Within r2SCAN, monoclinic OsCa₂Li₃O₆ (C2/m) is found to have a hole effective mass at 20° from the a axis of 8.9 m0, a m* of holes at 20° from the normal to (001) of 14 m0 and an effective hole mass parallel to b of 30 m0.
monoclinic PdLi₂K₂O₄ (C2/m) was studied in r2SCAN, where its hole effective mass at 3° from the a axis equals 3.0 m0, its effective hole mass parallel to b equals 6.1 m0 and its m* of holes at 3° from the normal to (001) equals 10 m0.